When Ag2Cu5Al (I4/mmm) is calculated with OFR2 (remark: doubtful: it includes the strain energy of another functional's geometry), the ΔEf is 0.01 eV/atom.
When tetragonal hafnium vanadium oxide HfVO4 (No. 109) is calculated with r2SCAN, the ΔEf is -3.12 eV/atom.
When tetragonal yttrium ruthenium germanide YRu2Ge2 (No. 139) is calculated with MACE-MPA-0 (machine-learned potential), the ΔEf is -0.65 eV/atom.
When rhombohedral barium strontium aluminum oxide BaSr2Al4O9 (No. 166) is calculated with vdW-DF-cx (remark: doubtful: it includes the strain energy of another functional's geometry), the ΔEf is -3.12 eV/atom.
We ran HSE06 on trigonal yttrium copper arsenide YCu2As2 (No. 164) and found that its ΔEf is -0.73 eV/atom.
When orthorhombic Ga3AlP3As (No. 38) is calculated with r2SCAN, the ΔEf is -0.55 eV/atom.
When trigonal strontium gallium arsenide SrGaAs (No. 156) is calculated with BEEF-vdW, the ΔEf is -0.72 eV/atom.
We ran SevenNet-l3i5 (machine-learned potential) on VPd2Au (P4/mmm) and found that its ΔEf is -0.25 eV/atom.
We ran PBEsol on monoclinic MgZnSeS (No. 9) and found that its ΔEf is -1.02 eV/atom.
We ran rev-vdW-DF2 on rhombohedral copper yttrium telluride CuYTe2 (No. 160) and found that its ΔEf is -0.73 eV/atom.
We ran LDA on LaNbSi3 (P63/mmc) and found that its ΔEf is -0.70 eV/atom.
When monoclinic Rb2H2SSe (No. 6) is calculated with rSCAN (remark: doubtful: it includes the strain energy of another functional's geometry), the ΔEf is -0.85 eV/atom.